Formula; Symmetry; System; Functional; Remark; Surface energy γ [J/m^2]
tetragonal Mg2STe; #122; (110) face, t_film = 4.3 Å; DFT-PBEsol; -; 0.4
cubic titanium manganese rhodium germanide TiMnRhGe; #216; (110) face, t_film = 8.4 Å; PBEsol+SOC; -; 2.2
MgZnSe2; Pmc21; (010) surface, 14.2 Å film; DFT-r2SCAN; -; 0.5
orthorhombic lanthanum manganese nitride La3Mn2N5; #71; (010) face, t_film = 3.7 Å; DFT-HSE06; "not the ground state; doubtful: it includes the strain energy of another functional's geometry"; 1.0
trigonal MgAs2O6; #162; (11-20) face, t_film = 4.8 Å; DFT-HSE06; -; 1.2
tetragonal barium calcium antimonide BaCaSb; #129; (100) face, t_film = 7.4 Å; MACE-MPA-0 (machine-learned potential); -; 0.4
orthorhombic Lu-Sn compound LuSn2; #63; (001) face, t_film = 8.5 Å; HSE12; doubtful: it includes the strain energy of another functional's geometry; 0.9
orthorhombic tungsten molybdenum carbide W3MoC4; #44; (100) face, t_film = 5.8 Å; r²SCAN+SOC; doubtful: it includes the strain energy of another functional's geometry; 3.9
GaAl3N2P2; P3m1; (11-20) surface, 7.0 Å film; PET-OMAD-S (machine-learned potential); -; 0.6
orthorhombic Ru-Fe-Ir compound RuFeIr4; #47; (110) face, t_film = 8.7 Å; DFT-r2SCAN; doubtful: it includes the strain energy of another functional's geometry; 2.4
rhombohedral Ca-Cu-Al compound CaCu2Al; #166; (11-20) face, t_film = 12.6 Å; SOGGA; doubtful: it includes the strain energy of another functional's geometry; 1.4
CaNi4Si6; I-42m; (001) surface, 12.6 Å film; MACE-MPA-0 (machine-learned potential); -; 1.2